[r2SCAN+rVV10] Rb2PuI4Br2 [C2/m]: formation energy = -1.6 eV per atom
[r²SCAN] YZn12 [I4/mmm]: formation energy = -0.2 eV per atom
[r²SCAN] Ti3TaNb [C2/m]: formation energy = 0.1 eV per atom
[r²SCAN] UCu4Au [F-43m]: formation energy = -0.1 eV per atom
[r²SCAN] YMg7Zn5 [Imm2]: formation energy = -0.2 eV per atom
[r²SCAN] Ca4InGe [C2/c]: formation energy = -0.5 eV per atom
[r²SCAN] EuZn2Si2 [I4/mmm]: formation energy = -0.4 eV per atom
[r²SCAN] ZrTiCu4 [P4/mmm]: formation energy = -0.1 eV per atom